First-principles data

Crystal & Symmetry & System & Method & Remark & Result \\
\hline
a shorted capacitor of polar (Pca21) Hf0.5Zr0.5O2 (001) between Ti-ended TiN(111) electrodes & - & 8 cation planes thick, ordered alloy, rock-salt TiN strained to fit the film, abrupt single-domain model, polarization counted from cubic fluorite, with Ta in place of all the outermost cations and 1/2 O added for each outermost cation at its top interface, at the top electrode & PBEsol on r2SCAN+rVV10 geometries & the same calculation in r2SCAN+rVV10 missed its lab check; includes any change in the interface's bonding & change in the interfacial barrier E$_{C}$ − E$_{F}$ on ferroelectric switching (P away from minus toward the electrode) 0.16 eV \\
β-Ga$_{2}$O$_{3}$ & C2/m, #12 & vacancy–hafnium defect pair (V$_\text{Ga}$–Hf$_\text{Ga}$), charge 0, spin 1, on the Ga site with 4 O at a mean 1.84 Å and the Ga site with 4 O at a mean 1.84 Å, about C2h symmetry, nucleus: Ga with 4 O at 1.82 to 1.86 Å, 4.28 Å from the atom with the most spin, mean of 2 alike & DD-PBE0 on HSE06 geometries & - & ⁶⁹Ga quadrupole coupling constant 15.5 MHz; N↑ − N↓ in the atom's Voronoi cell 0.000 electrons \\
MoOCl$_{4}$* → MoCl$_{4}$* + O* on Mo(110) precovered with 5.3 CO/nm² & - & cell cross-section 1.12 nm^2 & harmonic transition-state theory on RPBE//rev-vdW-DF2 & the saddle has no imaginary mode on a rigid slab; the layer rearranges into a higher form than its reference, and a lower one may exist; any barrier to entering the layer is left out; may be too fast, as any rise to the separated fragments isn't counted; further bonds break past the saddle & common logarithm of the reaction probability per surface collision from the gas phase at 300 °C, layer blocking not included 0.0 \\
zircon-type HfSiO$_{4}$ & - & titanium–silicon defect pair (Ti$_\text{Hf}$–Si$_\text{Hf}$), charge +1, spin 1/2, about C1 symmetry, nucleus: O with 1 Si at 1.56 Å and 1 Hf at 2.01 Å, 2.63 Å from the atom with the most spin & DD-PBE0 on HSE06 geometries & - & ¹⁷O A$_{iso}$ -4.59 MHz; A$_{dip}$(¹⁷O) (A∥ = A$_{iso}$ + 2A_dip) -7.37 MHz; ¹⁷O nuclear quadrupole coupling e²Qq/h -3.59 MHz; N↑ − N↓ in the atom's Voronoi cell 0.040 electrons \\